DFT results

With DFT-r2SCAN, we obtain for H6 K2 Pd1 [#225] (remark: doubtful) a directionally averaged hole effective mass (harmonic mean) of 2.700 m₀. Calculations on Hf1 O3 Sn1 [#160] with DFT-PBEsol yield a directionally averaged hole effective mass (harmonic mean) of 0.907 m₀, a GH of 54.09 GPa, a VRH Young's modulus of 142.3 GPa, an ω_max(Γ) of the simulation cell of 792.0 cm-1, a Poisson's ratio from the Hill-averaged bulk and shear moduli of 0.316 and a vL (polycrystal) of 4.990 km/s. With DFT (LDA), we obtain for HfSn2S6 [R-3] a directionally averaged hole effective mass (harmonic mean) of 0.628 m₀. With SCAN+rVV10, we obtain for Ca1 O6 S2 [#146] (remark: doubtful) a directionally averaged hole effective mass (harmonic mean) of 1.985 m₀.